Calculated properties

DFT (r2SCAN) run on CdSnF₆ (R3̄, no. 148) finished: hole mass (in the ab plane) = 5.0 m_e, hole mass (along c) = 3.5 m_e
DFT (r2SCAN) run on Tl₃Sc(AsO₄)₂ (P3̄m1, no. 164) finished: mean Bader basin volume (Tl) = 27.3 Å³, mean Bader basin volume (Sc) = 8.4 Å³, mean Bader basin volume (As) = 7.3 Å³, mean Bader basin volume (O) = 15.3 Å³